Computed values

LiNiH3 in Pm-3m, cubic was studied in HSE06 hybrid DFT, where its mean density of states in a window of roughly ±0.2 eV centred on EF equals 0.112 states/eV per atom, its Voigt–Reuss–Hill shear modulus equals 64.36 GPa, its Hill-averaged Young's modulus equals 158.5 GPa, its elastic stiffness c11 equals 222.1 GPa, its elastic stiffness c12 equals 36.18 GPa and its elastic stiffness c44 equals 50.13 GPa.

Within HSE06 hybrid DFT, Sb3Se2 in R-3m (-3.6% biaxial strain in the (0001) plane) is found to have a mean density of states in a window of roughly ±0.2 eV centred on EF of 0.495 states/eV per atom and a mean biaxial stress (tension positive) of -2.674 GPa.

Within AM05, B5P3BiSb in R3m, rhombohedral is found to have a mean density of states in a window of roughly ±0.2 eV centred on EF of 0.079 states/eV per atom.

Within r2SCAN meta-GGA, SrPt2Hg3 in P6/mmm, hexagonal (+1.12% shear deformation between [0001] and [11-20]) is found to have a mean density of states in a window of roughly ±0.2 eV centred on EF of 0.381 states/eV per atom, a total energy per atom referenced to zero strain of 0.311 meV/atom and a σ_shear of 0.376 GPa.

CuSn4 in Ccce, orthorhombic (uniaxially strained by +1% along [010]) was studied in r2SCAN meta-GGA, where its mean density of states in a window of roughly ±0.2 eV centred on EF equals 0.406 states/eV per atom, its total energy per atom referenced to zero strain equals 0.886 meV/atom and its uniaxial stress σ (positive in tension) equals 0.796 GPa.

ScHfIr2 in I4/mmm, tetragonal was studied in LAK, where its mean density of states in a window of roughly ±0.2 eV centred on EF equals 0.358 states/eV per atom and its mean Fermi speed equals 6.198 10⁵ m/s.

Within DFT-LDA, CoIn4 in Pm-3m, cubic is found to have a mean density of states in a window of roughly ±0.2 eV centred on EF of 0.465 states/eV per atom.

1T-vanadium(IV) selenide in P-3m1, trigonal (biaxial ε∥ = -1.6%, (0001) plane) was studied in DFT (PBEsol), where its mean density of states in a window of roughly ±0.2 eV centred on EF equals 0.724 states/eV per atom, its mean Fermi speed equals 3.073 10⁵ m/s, its spin polarization near the Fermi level equals 0.28 % and its maximum atom-resolved spin moment equals 0.325 μ_B.

Within HSE03, Hg2Pb2AsP2Sb in C2, monoclinic is found to have a mean density of states in a window of roughly ±0.2 eV centred on EF of 0.049 states/eV per atom.

Ca2ZnNi2 in Immm was studied in OFR2, where its mean density of states in a window of roughly ±0.2 eV centred on EF equals 0.513 states/eV per atom.

Within TM, Ba3InO in Pm-3m, cubic (biaxial ε∥ = +1%, (001) plane) is found to have a mean density of states in a window of roughly ±0.2 eV centred on EF of 0.988 states/eV per atom, a total energy per atom referenced to zero strain of 1.047 meV/atom and a mean biaxial stress (tension positive) of 0.514 GPa.

Within HISS, MgRh5 in R32, rhombohedral (at 12 GPa) is found to have a mean density of states in a window of roughly ±0.2 eV centred on EF of 0.797 states/eV per atom.

Within DFT (PBEsol), CuZnBi in F-43m, cubic (at the lattice parameters of CuSnBi) is found to have a mean density of states in a window of roughly ±0.2 eV centred on EF of 0.418 states/eV per atom and a mean Fermi speed of 9.206 10⁵ m/s.

Ta3Rh in Pm-3n, cubic was studied in MS2, where its mean density of states in a window of roughly ±0.2 eV centred on EF equals 0.489 states/eV per atom.

Ba2As in I4/mmm, tetragonal (biaxial ε∥ = +1.5%, (100) plane) was studied in DFT-LDA, where its mean density of states in a window of roughly ±0.2 eV centred on EF equals 0.639 states/eV per atom.

Within DFT-LDA, Ti2SiC in P4/mmm, tetragonal (uniaxially strained by -0.5% along [100]) is found to have a mean density of states in a window of roughly ±0.2 eV centred on EF of 0.206 states/eV per atom, a mean Fermi speed of 3.357 10⁵ m/s, a total energy per atom referenced to zero strain of 0.232 meV/atom and a uniaxial stress σ (positive in tension) of -1.148 GPa.